Calculated properties

Ga2InZn2 (I4/mmm, #139) by r2SCAN -> formation energy per atom 0.05 eV atom⁻¹